Computed values

r²SCAN predicts that Si at the Σ9 (111)/(-1-15)[1-10] asymmetric tilt grain boundary in fcc Cu (one solute atom per 1.00 nm²) (remark: not checked against measurements) has a free-surface segregation energy from a substitutional site in bulk Cu (negative if bound) (solute at its most stable site on either fracture surface) of -0.43 eV.

r²SCAN gives Ar segregant at the N-terminated Cu(111)/TiN(111) coincidence interface (one solute atom per 0.66 nm², matched at 4:3 surface cells, rotated by 30°, TiN strained by -2.4% and -2.4%) (remark: not checked against measurements; an idealized interface, with no sites tried inside the TiN) a free-surface segregation energy from a substitutional site in bulk Cu (negative if bound) (solute on the Cu fracture surface) of -6.03 eV.